DFT results

Task: estimate the DFT-r2SCAN result for substitutional germanium on the silicon site (next to 3 Co, 1 Ni and 1 Si) in HfCoNiSi2 (space group C2/m, no. 12) (1 out of 12).
Answer: density of states within about 0.4 eV of the Fermi energy 0.598 states/eV per atom

Q: What does DFT-PBEsol give for SnGeTe2 (space group R3m, no. 160)?
A: The formation energy from the elements is -0.19 eV/atom.

Q: What does DFT-PBE give for a neutral arsenic vacancy (site 2 of 5) in In2Ga3As5 (space group Cm, no. 8) (cell size N_atoms = 30)?
A: The average outward displacement of the defect's nearest neighbors is -0.263 Å and the largest displacement magnitude among host-lattice atoms is 0.464 Å.

Task: estimate the DFT-PBE result for substitutional gallium on the gold site in cubic Laves phase NaAu2 (1 out of 16).
Answer: lattice parameter a 7.915 Å, ⟨d_NN⟩ (dopant site, 6-fold coordination) 2.680 Å and volume change per atom -0.798 %

Task: estimate the DFT (LDA) result for a slab model of the (11-20) surface of cadmium(II) sulfide (CdS) (ca. 8 Å thick).
Answer: valence band maximum below the vacuum level 6.33 eV

Task: estimate the DFT-PBE result for neutral hydrogen at an interstitial site in 3C-carborundum (space group F-43m, no. 216) (supercell of 32 atoms, under carbon-rich conditions).
Answer: formation energy 2.69 eV

Q: What does rev-vdW-DF2 give for substitutional antimony on the lead site (next to 2 S and 4 Se) in Pb2SSe (space group P4mm, no. 99) (1 out of 16)?
A: The lattice parameter a is 4.284 Å, the cell length c is 6.079 Å, the ⟨d_NN⟩ (dopant site, 6-fold coordination) is 2.942 Å and the volume change per atom is -0.328 %.

Task: estimate the SevenNet-l3i5+D3(BJ) (machine-learned potential) result for substitutional chlorine on the sulfur site in InGaSSe (space group Cm, no. 8) (1 out of 9) (remark: doubtful: it relaxed to a cell whose proportions differ from the given one's by over 8%).
Answer: energy of substitution -0.37 eV